Formula, Symmetry, System, Method, Remark, Result
CoCu2Ni, Cmmm, on the lattice of CoPt2Ni, DFT (PBEsol), -, calculated band gap 0.00 eV
VPbO4, Cmmm, -, DFT (PBEsol), not the ground state, density 7.434 g/cm³; mean distance to the nearest neighbour 1.948 Å; lattice constant a 6.727 Å; lattice constant b 6.757 Å; lattice constant c 3.166 Å; mean distance from the Pb site to its 6 nearest neighbours 2.194 Å
bulk Janus 3R-MoSSe, -, -1% biaxial strain in the (0001) plane, DFT (PBE), -, mean electron effective mass 0.53 m_e
BiSb3S6, R3m, -, PBE+D3(BJ), -, volume 24.1 Å³/atom
Ag2NiSn, Pm, +1.5% biaxial strain in the (001) plane, DFT (r2SCAN), -, volume 17.0 Å³/atom
NaSnP, P63mc, +3% biaxial strain in the (10-10) plane, DFT (PBE), -, volume 27.5 Å³/atom
Ti3VO8, P-4m2, -1.6% uniaxial strain along [001], DFT (PBE), -, "density of states within about 0.4 eV of the Fermi level 0.244 states/eV per atom; spin polarisation near the Fermi level 86.45 %; largest spin moment on one atom 0.944 μB; energy relative to the unstrained cell 1.091 meV/atom; uniaxial stress, positive in tension -1.707 GPa"
Ru2PtNi, C2/m, -, MACE-MPA-0 (machine-learned potential), -, formation energy 0.10 eV/atom